Computed values

Crystal & Space group & System & Theory & (-/+) CTL above the VBM [eV] & (-/+) CTL below the CBM [eV] \\
\hline
monoclinic InSiSe3 & #12 & Br(Se), 4i position, fractional coordinates 0.31, 0, 0.39 & HSE06 & 1.06 & 0.20 \\